## CrFePd8Au2 in Fmmm
r2SCAN results
remark: not the ground state
calculated band gap: 0.0 eV